Simulation summary

At the r2SCAN+rVV10 level, SnSe2 in P42/nmc shows a bulk modulus K of 28 GPa.
According to r2SCAN meta-GGA, InCa3N in Pm-3m has a bulk modulus K of 53 GPa.
At the r2SCAN meta-GGA level, Ni3P2 in C2/m shows a bulk modulus K of 180 GPa.
According to r2SCAN meta-GGA, In8Au5Cs2 in R-3m has a bulk modulus K of 34 GPa.
At the r2SCAN meta-GGA level, CsErO2 in I-42d shows a bulk modulus K of 43 GPa.
At the r2SCAN meta-GGA level, MnSi3C2N2 in P-4m2 shows a bulk modulus K of 211 GPa.
At the r2SCAN+rVV10 level, NbTlI4Br2 in P1 shows a bulk modulus K of 12 GPa.
According to r2SCAN+rVV10, SnHg2S2Br2 in P21/c has a bulk modulus K of 24 GPa.